First-principles data

Task: estimate the DFT-PBEsol result for In2AuPd in P4/mmm, No. 123 (external pressure of 10 GPa).
Answer: V/N 17.1 A^3/atom